Computed values

antipolar Pbca-Hf0.5Zr0.5O2 with 6.25% of the host cations replaced by titanium, clamped to the polar phase's (001) plane at -1% biaxial strain, in its own lowest orientation, one quasi-random Hf15Zr15Ti2O64 cell
functional: DFT-r2SCAN
remark: not checked against measurements
energy relative to the polar Pca21 film: -15.7 meV per formula unit

Ru(10-15) with adsorbed CH4
functional: detailed balance with unit sticking on optB88-vdW//rev-vdW-DF2
remark: the same calculation in rev-vdW-DF2 missed its lab check on binding energies
log10 of the desorption rate constant in s⁻¹ (200 °C): 10.8
log10 of the desorption rate constant in s⁻¹ (300 °C): 11.2
log10 of the desorption rate constant in s⁻¹ (400 °C): 11.5

a free-standing (001) film of 12 cation layers cut from rutile (P42/mnm) TiO2, bare
functional: r2SCAN+rVV10
remark: not checked against measurements; the k-mesh can miss a band edge
electron affinity (from the bulk band edge, mean of both faces): 3.75 eV

pristine Si(001)(2×1), band of the rock of GeH3 bonded to Ge (2 modes per cell) at the reacting site after the step GeH4(g) → GeH3* + H* (at neighbouring atoms of two dimers in one row (bare Si and bare Ge)), 2.4 nm² cell
functional: r2SCAN+rVV10
remark: the product may have lower forms
harmonic wavenumber of the band's lowest mode: 453 cm-1
harmonic wavenumber of the band's highest mode: 460 cm-1

β-SiC, Ru(Si), neutral, 1e20 defects/cm³
functional: HSE06 (partly with r2SCAN force constants) + T-matrix and Boltzmann transport
remark: the same calculation in r2SCAN missed its lab check; from a small supercell, whose images affect the defect strongly
mean phonon-defect scattering rate from the force-constant change alone (2 THz): 0.034 ns⁻¹
mean phonon-defect scattering rate from the force-constant change alone (3 THz): 0.19 ns⁻¹
mean phonon-defect scattering rate from the force-constant change alone (4 THz): 0.75 ns⁻¹
mean phonon-defect scattering rate from the force-constant change alone (6 THz): 12 ns⁻¹
mean phonon-defect scattering rate from the force-constant change alone (8 THz): 130 ns⁻¹
mean phonon-defect scattering rate from the force-constant change alone (12 THz): 48 ns⁻¹

amorphous Si3N4, surface groups: 4.3 NH2/nm² + 4.3 NH/nm², MoCl5 adsorbed on a full inhibitor layer of CF3C2H4SH (bound by CF3C2H4SH + NH2* → C3H4SF3* + NH3; 3.4 per nm²), 1.16 nm² cell
functional: HSE06-D3(BJ)//r2SCAN+rVV10
remark: not checked against measurements; one patch of a glass that a learned potential made; the slab has a lower form
molecular adsorption energy (negative if bound): -0.59 eV

the reaction Ta(CH3O)4* → Ta(CH3O)3* + CH3O* on Al-terminated Al3Ta(110)
functional: rev-vdW-DF2
remark: this method missed its lab check
activation barrier from the adsorbed reactant: 1.05 eV

α-quartz SiO2 in P3_221, no. 154, P(Si)–N(O) pair, charge -1, spin 1/2, about C1 symmetry, nucleus: O with 1 Si at 1.61 Å and 1 P at 1.65 Å, 1.65 Å from the atom with the most spin
functional: DD-PBE0 on HSE06 geometries
remark: this charge is never the stable one
isotropic ¹⁷O hyperfine coupling a: -42.4 MHz
axial ¹⁷O hyperfine coupling b (A∥ = a + 2b): -2.07 MHz
quadrupole coupling eQVzz/h of ¹⁷O: -7.57 MHz
net spin on the atom (in its Voronoi cell): 0.016 electrons

tetragonal LaCoSi3 in I4mm, no. 107, r2SCAN structure
functional: HSE06 + Boltzmann transport with a constant mean free path
remark: the same calculation in r2SCAN missed its lab check
apparent carrier density from the size of the mean Hall coefficient at 295 K: 24.7 ×10²² cm⁻³
Hall mobility at 295 K per nm of mean free path: 0.144 cm²/(V s)

hexagonal CaHgSn in P6_3mc, no. 186, r2SCAN structure
functional: LAK + Boltzmann transport with a constant mean free path
remark: the same calculation in r2SCAN missed its lab check; a component's sign depends on the scattering that is assumed; so anisotropic that a polycrystal's value can lie far from the mean
ordinary weak-field Hall coefficient at 295 K (negative if electron-like) (field along a): -61.5 ×10⁻¹⁰ m³/C
ordinary weak-field Hall coefficient at 295 K (negative if electron-like) (field along c): -57.9 ×10⁻¹⁰ m³/C
ordinary weak-field Hall coefficient at 295 K (negative if electron-like) (averaged over directions): -60.3 ×10⁻¹⁰ m³/C

SOCl2(ads) on bare monoclinic-phase ZrO2(-111), coverage 0.75 per nm², reacted: split into SOCl (on O and Zr) and Cl (on Zr), 1 S-Cl bond opened
functional: r2SCAN+rVV10
remark: not checked against measurements; other products may be lower
reactive adsorption energy from the gas (negative if exothermic): -3.22 eV

Pca2₁ HfO2 with Al on 6.25% and V on 6.25% of the cation sites, stress-free, one quasi-random Hf28Al2V2O64 cell, single domain, axis 1 the long one and 3 along the polarization as counted from fluorite
functional: DFT-HSE06
remark: not checked against measurements; the polar phase is strongly distorted
elastic constant C44: 80 GPa
elastic constant C55: 18 GPa
elastic constant C66: 63 GPa

hydroxylated monoclinic HfO2 (-111) facet with 2.3 terminal OH and 2.3 μ-OH groups per nm², C atom (in C3H9HfNO; bonded to 2 H, N and C) of the adsorbed product of the step (O)2Hf(NEtMe)2* + H2O → (O)2Hf(NEtMe)(OH)* + HNEtMe (earlier: Hf(NEtMe)4 binds at O-H and loses NEtMe as HNEtMe, then the grafted group loses NEtMe as HNEtMe to another O-H), coverage 0.76 per nm²
functional: PBEsol ΔSCF on r2SCAN+rVV10 geometries
remark: its lab check passed, but had no case like this; the product may have lower forms
core-level C 1s binding energy (from the vacuum level of the adsorbate-free surface, calibrated to one measured line): 290.77 eV

gas-phase electron-impact dissociative ionization ZnH(NiPr2) + e⁻ → NiPr2⁺ (rearranged) + ZnH + 2e⁻
functional: ωB97M-V//ωB97X-D3(BJ)
remark: not checked against measurements
thermochemical threshold energy at 0 K: 8.19 eV

bulk crystalline ZnO in P63mc, etch reaction ZnO(s) + 2 HCl(g) + 2 PEt3(g) → ZnCl2(PEt3)2(g) + H2O(g)
functional: ωB97M-V//r2SCAN+rVV10
remark: only r2SCAN+rVV10 has a lab check's verdict
overall reaction energy per atom removed: -2.25 eV

H-terminated Si0.5Ge0.5(001)-(2×1) at the in-plane lattice parameter of Si (−2.0% strain), reaction H* + H* → H2(g) (recombinative desorption) at the two atoms of one dimer (Ge-H and Ge-H), 2.36 nm² cell
functional: transition-state theory on r2SCAN+rVV10
remark: this method missed its lab check on barriers; a higher saddle may lie on the way; one random arrangement of the alloy; other bonds change too; the surface rearranged as it relaxed
log10 of the rate constant of crossing the barrier in s⁻¹ (400 °C): -2.5
log10 of the rate constant of crossing the barrier in s⁻¹ (600 °C): 1.2
log10 of the rate constant of crossing the barrier in s⁻¹ (800 °C): 3.6
log10 of the rate constant of crossing the barrier in s⁻¹ (1000 °C): 5.2

hexagonal ScOs2 in P6_3/mmc, no. 194
functional: RPBE + Boltzmann transport
remark: the same calculation in r2SCAN missed its lab check; the mean free path is too short for Boltzmann transport to be reliable
phonon-limited resistivity at 295 K (along a): 105 μΩ cm
phonon-limited resistivity at 295 K (along c): 35.9 μΩ cm
phonon-limited resistivity at 295 K (averaged over directions): 63.9 μΩ cm

one Ta atom on a perfect InSe monolayer without a substrate
functional: r2SCAN+rVV10
remark: this method missed its lab check; the atom pulls one of the sheet's from its place; a lower state that displaces an atom of the sheet isn't counted
binding energy (at its deepest site, against the free atom, positive if bound): 4.52 eV
energy relative to bulk Ta (at its deepest site): 3.78 eV

zinc blende BP, Si(P), charge -1, no free-carrier scattering, 1e20 defects/cm³
functional: PBEsol (partly with r2SCAN force constants) + T-matrix and Boltzmann transport
remark: the same calculation in r2SCAN missed its lab check on dopants that give free carriers; the change in the bonds probably reaches beyond the atoms calculated
mean phonon-defect scattering rate from the mass change alone (1.5 THz): 0.00033 ns⁻¹
mean phonon-defect scattering rate from the mass change alone (2 THz): 0.0011 ns⁻¹
mean phonon-defect scattering rate from the mass change alone (3 THz): 0.0058 ns⁻¹
mean phonon-defect scattering rate from the mass change alone (4 THz): 0.021 ns⁻¹
mean phonon-defect scattering rate from the mass change alone (6 THz): 0.18 ns⁻¹
mean phonon-defect scattering rate from the mass change alone (8 THz): 0.91 ns⁻¹

clean (110) surface of InP, reaction H2S(g) → SH* + H* (dissociative adsorption; SH goes to the In atom and H to the P atom) at two bonded surface atoms (bare In and bare P), 1.47 nm² cell
functional: r2SCAN+rVV10
S-In distance at the transition state (a bond that the reaction forms): 2.60 Å
H-P distance at the transition state (a bond that the reaction forms): 1.65 Å
S-H distance at the transition state (a bond that the reaction breaks): 1.81 Å
lower bound on the transition state's imaginary frequency: 809 cm-1

polar orthorhombic (Pca21) HfO2 with Ce on 18.8% of the cation sites, stress-free, one quasi-random Hf26Ce6O64 cell
functional: r2SCAN+rVV10
mean Bader charge of Ce: 2.41 e
mean Bader charge of Hf: 2.73 e
mean Bader charge of O: -1.34 e

cubic Ir in Fm-3m, no. 225, in tension along [110], other stresses relaxed
functional: RPBE
remark: the same calculation in r2SCAN missed its lab check; in r2SCAN an instability sets in before the peak
ideal tensile strength (first peak of the true stress): 26.9 GPa

2H polytype of WS2 (P63/mmc) with vanadium replacing 12.5% of the tungsten (2.3×10²¹ dopant atoms per cm³), bulk layered crystal, periodic array of neutral dopants, at the undoped r2SCAN+rVV10 lattice, no spin-orbit coupling
functional: r2SCAN on r2SCAN+rVV10 geometries
remark: not checked against measurements
energy of the conduction valley at 0.25 of the way from K to H relative to the band edge (undoped host): 0.168 eV
change on doping in the energy of the conduction valley at 0.25 of the way from K to H relative to the band edge: -0.117 eV

HF-mediated Si–O bond scission in the SiO2 model cluster Si(OH)3-OSi(OSiH3)3 in water, 3 further explicit waters, etchant at 1 mol/L, associative path
functional: ωB97M-V/C-PCM//B3LYP-D4
remark: this method missed its lab check
Gibbs energy of the reactant complex relative to the separated reactants (25 °C): 25.8 kJ/mol
Gibbs energy of the first transition state relative to the separated reactants (Si-F forms and 3 H transfers, 25 °C): 66.2 kJ/mol
Gibbs energy of the first intermediate relative to the separated reactants (adduct, 25 °C): 16.6 kJ/mol
Gibbs energy of the second intermediate relative to the separated reactants (adduct, 25 °C): 36.1 kJ/mol
Gibbs energy of the third transition state relative to the separated reactants (Si-O breaks and H transfer, 25 °C): 47.6 kJ/mol
Gibbs energy of the product complex relative to the separated reactants (25 °C): 16.5 kJ/mol